Relaxed structures from a DFT study of the aqueous oxidation of the Ge-Ge bond of GeH2(GeH3)-GeH3 (a cluster model of germanium) by H2O2; 6 further explicit waters, one-step oxidation

They can include metastable forms and fragments. Learned potentials proposed many of the starting structures.

The reactants' complex (3 Ge, 22 H and 8 O atoms, singlet), relaxed in B3LYP-D4 in a continuum of water:
33
pbc="F F F"
Ge -0.116 -3.126 -1.245
Ge -1.116 -0.906 -1.269
Ge -0.501 0.265 -3.313
O 1.393 2.164 0.062
O 1.662 2.106 1.476
O 2.539 -0.085 -0.751
O -0.505 0.938 2.621
O -2.689 1.745 1.257
O -1.155 3.02 -0.588
O 2.465 -1.838 1.318
O -0.009 -1.765 2.472
H -0.33 -3.833 0.111
H -0.743 -4.008 -2.347
H 1.401 -3.042 -1.509
H -2.655 -1.031 -1.188
H -0.646 -0.105 -0.045
H -1.118 1.681 -3.376
H -0.987 -0.516 -4.552
H 1.032 0.411 -3.412
H -0.253 2.681 -0.378
H 0.842 1.683 1.854
H 2.494 -0.747 -0.011
H 2.073 -0.499 -1.494
H -0.251 -0.808 2.511
H -0.575 1.237 3.54
H -3.217 2.41 1.723
H -1.348 1.231 2.179
H -1.33 2.713 -1.491
H -2.205 2.243 0.548
H 3.093 -1.559 2.002
H 1.577 -1.813 1.759
H -0.609 -2.151 1.815
H 1.786 1.303 -0.278

The products' complex (3 Ge, 22 H and 8 O atoms, singlet), relaxed in B3LYP-D4 in a continuum of water:
33
pbc="F F F"
Ge -1.908 1.894 -2.828
Ge -3.189 1.404 -0.818
Ge -2.447 -0.068 1.982
O -2.006 0.586 0.331
O 0.863 -2.141 1.382
O 3.717 -0.289 0.074
O 0.414 1.929 0.42
O 3.22 -3.042 0.316
O -0.416 -1.23 -0.914
O 1.656 0.503 -1.648
O 1.878 0.375 2.088
H -0.758 2.861 -2.499
H -1.335 0.593 -3.416
H -2.841 2.55 -3.865
H -4.341 0.398 -1.027
H -3.713 2.645 -0.066
H -1.204 0.167 2.847
H -3.67 0.73 2.464
H -2.764 -1.56 1.795
H 0.366 -1.893 0.569
H 1.186 -1.281 1.732
H 3.65 -1.271 0.092
H 3.206 -0.008 0.865
H 0.865 1.556 -0.373
H -0.473 1.499 0.408
H 3.025 -3.479 -0.527
H 2.334 -2.809 0.696
H -1.058 -0.584 -0.521
H -0.94 -1.811 -1.485
H 0.967 -0.185 -1.518
H 2.423 0.195 -1.111
H 1.984 0.751 2.974
H 1.31 1.015 1.579
